Calculated properties

crystal, symmetry, functional, cell volume per atom [Å³/atom]
monoclinic Bi2 Cs1 F7, C2/m, r2SCAN, 19.5